{"formula": "the gas-phase reaction AlCl3(NMe3) → AlCl3 + NMe3", "xc": "PBE0-D3(BJ)", "d(Al-N) to the leaving ligand in the reactant [Å]": 2.004, "summed Wiberg-Mayer bond order to the departing ligand": 0.41, "relaxed bond stiffness (inverse compliance) of the bond being cleaved [N/m]": 149, "net charge on the dissociating ligand in the undissociated reactant from Bader analysis [e]": 0.03, "electronic dissociation energy to frozen fragments [kJ/mol]": 240}